Simulation summary

A (100)-oriented surface of GeMn<sub>5</sub> in Cmmm (5.6 Å film) was studied in PBEsol (remark: doubtful), where its average nearest-neighbor distance equals 2.406 Å, its distance between the top and bottom atomic planes of the slab equals 4.218 Å and its closest atom–atom distance equals 2.363 Å.
Within r2SCAN, the (110) surface of NaAlF4 in Cmcm (7.1 Å film) is found to have an ionization energy of 8.62 eV.